{"compound": "GdMgZn", "space_group": "P6̄2m, no. 189", "method": "PBE", "net magnetization [μ_B/atom]": 2.5}